compound & system & theory & remark & binding energy of occupied level 11 (counted from the highest, with levels of like energy grouped) [eV] & binding energy of occupied level 12 (counted from the highest, with levels of like energy grouped) [eV] & binding energy of occupied level 13 (counted from the highest, with levels of like energy grouped) [eV] \\
\hline
gaseous BH3(OMe2) & name: (dimethyl ether)trihydridoboron & G0W0@ωB97X-D3(BJ)//ωB97X-D3(BJ) & not checked against measurements & 22.8 & 24.7 & 33.8 \\